Within r²SCAN with HSE06 band edges, an O vacancy in NiMgLa2O6 (space group R-3, No. 148) (remark: further charges may be stable) is found to have an ε(+2/+1) − E_v of 1.04 eV, an E_c − ε(+2/+1) of 1.63 eV, an ε(+1/0) − E_v of 2.22 eV and an E_c − ε(+1/0) of 0.46 eV.
Within HSE, F on O's site next to S on O's site in monoclinic HfO2 (space group P21/c) (remark: a level of F_O–S_O may be missing) is found to have an ε(+3/+1) − E_v of 1.82 eV, an E_c − ε(+3/+1) of 3.87 eV, an ε(+1/−1) − E_v of 5.33 eV and an E_c − ε(+1/−1) of 0.36 eV.